Calculated properties

- tetragonal CsTlCu2O2 (space group P-4m2): r²SCAN+U net spin moment 0.00 μ_B/atom
- tetragonal Ba2YO4(001) surface (space group I4/mmm): r2SCAN E_surf 0.33 J m⁻²
- orthorhombic Na2PdS2 (space group Cmc21): r2SCAN V/N 19.8 A^3/atom
- monoclinic Ca4Tm9H4O8F15 (space group P21/m): r2SCAN shear modulus μ 54 GPa, Young's modulus of elasticity 139 GPa
- Dy2ScAlO6 (space group P21/c), gap: G0W0: the Bethe-Salpeter equation (on r²SCAN's bands, from G0W0's gap) (remark: 4f levels left out) calculated lowest dipole-allowed excitonic transition energy (using the G_0W_0 gap) 6.65 eV
- YGe3 (space group Cmcm), (130) surface: r²SCAN+rVV10 work function Φ 4.07 eV
- orthorhombic Na2AgBi (space group Cmcm), temperature: 600, bands: hse06, carriers: electrons, doping: 19: AMSET without the carriers' screening of phonons (r²SCAN's bands fitted to HSE06's, with spin-orbit coupling) Seebeck coefficient calculated with AMSET at 600 K and an electron concentration of 10¹⁹ cm⁻³ -269 μV K⁻¹, peak n-type thermoelectric power factor S²σ at 600 K from AMSET 27.1 μW/(cm K²), n-type PF_max at 600 K (AMSET, best axis) 42.9 μW/(cm K²), ratio of the maximum n-type power factor along the best axis to the worst-axis power factor at the same carrier concentration (AMSET, 600 K) 2.3, peak dimensionless figure of merit for electron carriers at 600 K with an assumed phonon thermal conductivity κ_ph 0.59
- tetragonal BePtS2 (space group P-4m2): r2SCAN formation energy per atom -0.86 eV per atom
- orthorhombic Sr2OBr2 (space group Ibam): r2SCAN electron density-of-states effective mass 0.36 m0, hole density-of-states effective mass 6.99 m0, closest approach in energy of the next band to the lowest conduction band in the vicinity of the CBM 1.43 eV, electron effective mass in the lightest direction 0.32 m0, m*_e along the heaviest axis 0.40 m0, absolute CBM offset between spin channels 0.00 eV
- orthorhombic La2ZnO4 (space group Pnma): r2SCAN electronic contribution to the dielectric constant from r2SCAN 3.88
- copper metaborate CuB2O4: r2SCAN shear modulus μ 114 GPa, Young's modulus of elasticity 284 GPa
- trigonal Na3Mn6Ga2As6Te2 (space group P-3m1), double counting: fixed, bands: r2scan, kelvin: 600: r²SCAN+DMFT at 600 K with a fixed double counting sensitivity of the electrical resistivity to a factor-of-ten decrease in the assumed scattering rate 6 %, S²σ (paramagnetic, DMFT, T = 600 K) 2.7 μW/(cm K²), κ_e(600 K) from paramagnetic DMFT 0.9 W/m·K